* Mo substituting for Si at the coincidence interface of tetragonal MoSi2(110) with N-terminated TiN(111), one antisite atom per 0.71 nm², matched at 4:9 surface cells, rotated by 0.1°, TiN strained by 0.9% and 0.6%: DFT-PBEsol (remark: the same calculation in r2SCAN missed its lab check; an idealized interface, with no sites tried inside the TiN; the fracture surfaces are metastable) work-of-separation change per antisite atom, Rice–Wang, MoSi2 fracture surface (embrittling if negative) -0.26 eV
* gas-phase dissociative ionization e⁻ + TeH(OSiMe3) → Te(OSiMe3) + H⁺ + 2 e⁻: B2GP-PLYP-D3(BJ)//ωB97X-D3(BJ) (remark: not checked against measurements) thermodynamic threshold (T = 0 K) 16.07 eV
* Si-terminated C49-TiSi2(021) with one Ti atom 1.3 Å below the surface replaced by F, axes a < c < b, F relaxes off the site: r2SCAN+rVV10 on rescaled rev-vdW-DF2 geometries (remark: the same calculation in rev-vdW-DF2 missed its lab check on pure metals; the real surface would probably be partly covered by its own adatoms; a host atom moved far off its site; metastable, as the impurity lies lower away from the site) F-for-Ti substitutional energy with μ(F) = E(HF, gas) − ½E(H2, gas) and μ(Ti) = E(solid Ti) per atom 2.45 eV, segregation energy relative to the equivalent site 4.5 Å below the surface (negative if this site is favored) -1.87 eV
* reactant complex (RC) for the ligand-exchange reaction YCl3 + Al(CH3)3 → Y(CH3)Cl2 + Al(CH3)2Cl in the gas phase, S = 0: PBE0-D3(BJ)//ωB97X-D3(BJ) (remark: not checked against measurements) relative enthalpy at 298 K (vs. separated reactants) -79.7 kJ/mol
* CO-for-Se substitution in a suspended 2H-MoSe2 monolayer: r2SCAN+rVV10 (remark: such values missed their lab check) trap level E_t − E_v (0/+1) -0.20 eV, donor ionization energy (0/+1) 1.77 eV, ε(+1/0) vs. vacuum -5.78 eV, acceptor ionization energy (-1/0) 1.01 eV, trap depth E_c − E_t (-1/0) 0.56 eV, ε(0/-1) vs. vacuum -4.57 eV
* vulcanite copper monotelluride (Pmmn), relaxed using the r2SCAN functional, a the shortest axis and c the longest: PBEsol + Boltzmann transport with a constant mean free path (remark: the same calculation in r2SCAN missed its lab check; without dispersion, so weakly bound layers or chains may lie too far apart; the lattice has imaginary phonons at 295 K in one or more functionals; so anisotropic that a polycrystal's value can lie far from the mean; numerically unsure, as it hardly conducts in one direction) n_H(295 K) from the magnitude of the mean Hall coefficient 3.76 ×10²² cm⁻³
* amorphous indium gallium oxide with an atomic In:Ga ratio of 1:1, O atom (bonded to 1 In and 2 Ga at 1.83 to 2.27 Å), quenched, defect-free, sample ID 3: r2SCAN with semicore states (remark: such values missed their lab check; a learned potential made the glass) nuclear quadrupole coupling constant C_Q of ¹⁷O 5.47 MHz
* interstitial H in amorphous Ga-Zn-O with an Ga/Zn atomic ratio of 1/5: HSE06 (relaxed in HSE06) + transition-state theory with r2SCAN prefactors (remark: a learned potential made the glass; the activation energy is too high, to judge by measurements) σ_Ea of the defect diffusion coefficient over samples, charge +1, 100 to 400 °C 0.18 eV